Simulation summary

orthorhombic CaLaInSn (No. 38) by PBEsol => softest optical mode frequency at q = 0 (negative if unstable) 65.47 cm-1
PdGeSe4 (P2/m) by r2SCAN+D3(BJ) => density of states N(E) averaged over approximately EF ± 0.2 eV 0.126 states/eV per atom
hexagonal TaAu₃ (No. 187) by PET-OMat-S (machine-learned potential) => bulk modulus K 148 GPa
CaIrO3-type MgGeO₃, (100) plane strained biaxially by +1% by r2SCAN => median optical transition energy E_med 11.39 eV, strain energy 2.319 meV per atom, avg. in-plane stress (+ = tension) 4.551 GPa
monoclinic SnPt₄S₁₀ (No. 12) by rev-vdW-DF2 => theoretical minimum vertical band gap 0.898 eV
tetragonal Y₂TiCoSi₂ (No. 115) by WC => total magnetic moment per atom 0.0 Bohr magnetons per atom
hexagonal LuTi₃N₄ (No. 194) by HSE06 => volume per atom 10 Å3/atom
monoclinic C₄H₅F₂NO₂ (No. 14), at p = 4.5 GPa by r2SCAN => me* 2.75 m0
trigonal Hf₃Zr₂VN₆ (No. 156), (0001) plane strained biaxially by +2% by HSE06 => theoretical energy band gap 0.0 eV
orthorhombic ZnSnO₂ (No. 59) by SevenNet-0 (machine-learned potential) => softest optical mode frequency at q = 0 (negative if unstable) -60.67 cm-1
AgBC4PN3 (R3m), -2.4% uniaxial strain along [11-20] by r2SCAN (remark: doubtful) => me* 3.36 m0
monoclinic Ca₃Al₂In₄ (No. 12) by HSEsol (remark: doubtful: this method may have relaxed the cell to another structure than the given one) => volume per atom 25 Å3/atom
monoclinic Al₈N₄AsP₃ (No. 8) by HSE06 => theoretical energy band gap 0.7 eV
monoclinic AlBAs₂ (No. 8) by HSE06@PBE => theoretical minimum vertical band gap 1.250 eV
monoclinic Rb₄NaLiB₂P₄ (No. 8) by r2SCAN => me* 0.67 m0
IrAgZnGa (F-43m) by r2SCAN => softest optical mode frequency at q = 0 (negative if unstable) 103.5 cm-1
cubic Zr₄Ni₅Pt₃Sn₄ (No. 215) by PBEsol => volume per atom 16 Å3/atom
C6H4BCl3N2Se (C2/m), at 1.5 GPa by r2SCAN+D3(BJ) (remark: without LO-TO splitting) => highest-frequency Γ mode without LO–TO splitting 3258 cm-1
Ta2Cr3C2N3 (P3m1), -0.75% biaxial strain in the (0001) plane by PBEsol => density of states N(E) averaged over approximately EF ± 0.2 eV 0.232 states/eV per atom, strain energy 2.494 meV per atom, avg. in-plane stress (+ = tension) -5.684 GPa
C15 TaV2 (Fd-3m) by r2SCAN => density of states N(E) averaged over approximately EF ± 0.2 eV 1.494 states/eV per atom
cubic CrMn₂Pt (No. 225) by MS-PBEl (remark: doubtful) => total magnetic moment per atom 1.3 Bohr magnetons per atom
tetragonal Zr₅W₃ (No. 123), lattice fixed to that of Ta₅W₃ by r2SCAN => average distance from each atom to its closest neighbor 2.762 Å, average distance from the Zr site to its first coordination shell 2.992 Å
orthorhombic Al₄As₃Sb (No. 24) by PBEsol => strong-absorption edge at α = 10 × 10⁴ cm⁻¹ 2.298 eV, R at 589 nm 36.72 %, refractive index at 589 nm 4.058, k (589 nm) 0.263, refractive index at 193 nm 1.003, k (193 nm) 2.463
trigonal InAsSSe₂ (No. 156) by HSE12s => theoretical minimum vertical band gap 1.062 eV